formula  symmetry  system  theory  remark  result
triclinic CaPb3Zr4O12  P1, no. 1  neutral V_Zr defect (site 3 of 4), 40-atom simulation cell, with respect to the elemental phases  SCAN+rVV10  doubtful: it includes the strain energy of another functional's geometry  formation energy 13.70 eV
Ta2VFe  Fm-3m  -  PBEsol  -  elastic constant C44 60.29 GPa; Poisson's ratio (Hill average) 0.345; longitudinal speed of sound in a polycrystal 4.976 km/s; transverse speed of sound in a polycrystal 2.419 km/s; elastic Debye temperature 333.1 K